At the DFT-LDA level, a neutral tin vacancy defect in PdSnSe3 [C2/m] (30-atom cell) (remark: doubtful: the moment doesn't fit the electron count, so bands are partly filled on this k-mesh) shows a calculated widest gap in the density of states around E_F of 0.397 eV and a calculated energy of the lowest unoccupied state relative to the highest occupied state of 0.000 eV.